| Formula | Symmetry | System | Theory | E<sub>form</sub> [eV atom⁻¹] |
|---|---|---|---|---|
| Cr5Al2CN2 | R-3m | spins ferromagnetic | DFT-PBEsol | -0.4 |
| LuYMg<sub>6</sub> | P4/mmm | - | DFT-r2SCAN | 0.0 |
| CoNiAl<sub>2</sub> | P4/mmm | - | SevenNet-0 (machine-learned potential) | -0.7 |
| Mg2CdSn3O6 | Cm | - | MACE-MPA-0 (machine-learned potential) | -1.7 |